First-principles data

## ZnPtAl5 in P4/mmm
HSE06 results
theoretical E_g: 0.0 eV

## Ga4Al2P5Sb in P3m1
B3PW91 results
cell volume per atom: 22 A^3/atom

## SrCdCu4O6 in Pmm2, +1.2% biaxial strain parallel to (001)
r2SCAN results
cell volume per atom: 13 A^3/atom

## In3AlN3P in Cm
PET-OMat-S (machine-learned potential) results
ΔE_f: -0.2 eV/atom

## NiIn4 in Pm-3m
PBEsol results
ΔE_f: 0.0 eV/atom

## Cr3Si-type Ti3Pt, -2% biaxial strain parallel to (111)
MS-B86bl results
density of states N(E) averaged over approximately E_F ± 0.2 eV: 1.149 states/eV per atom
energy relative to the unstrained structure: 10.72 meV/atom
mean biaxial stress (tension positive): -5.208 GPa

## Li2AgSn in F-43m
PBEsol results
electron-phonon resistivity at 300 K: 9 μΩ cm

## Sc6AlGaN2 in Fm-3m
PET-OMat-S (machine-learned potential) results
transverse wave speed c_T in a polycrystalline solid: 4.782 km s⁻¹
Debye temperature from elastic wave velocities: 608.9 K

## TaRu5Si4 in P4/mmm, pressurized to 8 GPa
r2SCAN results
remark: without LO-TO splitting
highest optical phonon frequency at Γ: 478 cm-1

## MgBe3S2Te2 in Amm2
HSE06 results
theoretical minimum direct band gap: 1.699 eV
reciprocal of the direction-averaged inverse hole effective mass: 0.428 m_0

## Bi3SbSe2Te4 in R3m
evGW0@r²SCAN results
theoretical E_g: 0.8 eV

## silver aluminate in Pna21
HSE06 results
softest optical mode frequency at q = 0 (negative if unstable): 49.91 cm-1

## AlB2-type BaGa2 in P6/mmm
PBEsol results
density of states N(E) averaged over approximately E_F ± 0.4 eV: 0.630 states/eV per atom
orientationally averaged unscreened plasma frequency: 2.818 eV
basal-plane Drude plasma energy ħω_p: 3.152 eV
Drude ħω_p (c-axis component): 1.988 eV
product of resistivity and electron mean free path, averaged over directions: 24.62 10⁻¹⁶ Ω m²
(ρλ)_ab: 21.22 10⁻¹⁶ Ω m²

## Hf2PdAl3 in R-3m
MACE-MPA-0 (machine-learned potential) results
Hill shear modulus: 80.66 GPa
Hill Young's modulus E_H: 201.9 GPa
elastic tensor component C11: 250.4 GPa
elastic tensor component C12: 80.12 GPa
elastic tensor component C13: 85.20 GPa
elastic tensor component C33: 220.4 GPa

## Ni2SnSb in P-6m2, +1.2% biaxial strain in the (0001) plane
AM05 results
cell volume per atom: 17 A^3/atom

## Mg2AsPSe6 in R3
r²SCAN+rVV10 results
theoretical E_g: 1.9 eV

## V5Ni in Cmmm, pressurized to 4.5 GPa
PBEsol results
cell volume per atom: 12 A^3/atom

## BaMgGa3 in I-4m2
TM results
remark: doubtful: the cell isn't fully relaxed
ΔE_f: -0.4 eV/atom

## silicon carbide in Imm2, -1.6% biaxial strain parallel to (100)
GW (G0W0@r²SCAN) results
theoretical minimum direct band gap: 2.477 eV
lab value: unstrained SiC (cubic, F-43m): smallest direct gap = 6.0 eV (300 K)

## tin diselenide in I-42d, -1.5% strain applied along the [110] axis
vdW-DF2 results
remark: doubtful: it relaxed to a cell whose proportions differ from the given one's by over 8%
energy relative to the unstrained structure: 0.301 meV/atom
uniaxial stress (tension positive): -0.188 GPa

## Rb2LiBi in Cmcm
PBEsol results
ΔE_f: -0.4 eV/atom

## Sc3Ir2Cu in Cmmm
r2SCAN results
density of states N(E) averaged over approximately E_F ± 0.2 eV: 0.491 states/eV per atom
orientationally averaged unscreened plasma frequency: 5.163 eV
product of resistivity and electron mean free path, averaged over directions: 11.05 10⁻¹⁶ Ω m²

## Be4SeS3 in Amm2
TM results
cell volume per atom: 16 A^3/atom

## HfTa4 in C2/m
HSE06 results
remark: without LO-TO splitting
highest optical phonon frequency at Γ: 146 cm-1

## SrCaAuSb in F-43m, under uniaxial strain of +1.5% in the [100] direction, other dimensions fixed
evGW0@r²SCAN results
theoretical E_g: 0.8 eV

## Pb3Se4 in C2/m
r2SCAN results
density of states N(E) averaged over approximately E_F ± 0.2 eV: 0.512 states/eV per atom

## germanium disulfide in Pna21
r2SCAN results
mean high-frequency relative permittivity: 5.467
mean long-wavelength refractive index: 2.338
lab value: GeS2 (amorphous): refractive index = 2.2 (at 589 nm)

## Cs2LiRhBr6 in P-3m1
r2SCAN results
remark: doubtful
CBM effective mass: 1.38 m_0

## MgTl2Se4 in R-3m
r²SCAN+D3(BJ) results
unit cell dimension a: 4.127 Å
lattice parameter c: 40.04 Å
density ρ: 6.317 g/cm³
average nearest-neighbor distance: 2.632 Å

## NiSnO2 in P63/mmc
LDA results
remark: not the ground state; doubtful
ΔE_f: -1.0 eV/atom

## KTlS in P3m1
r2SCAN results
cell volume per atom: 32 A^3/atom

## aluminum antimonide in P63/mmc
AM05 results
mean Fermi velocity ⟨v_F⟩: 8.568 10⁵ m/s
relative energy vs. the sphalerite-type polymorph: 134.3 meV/atom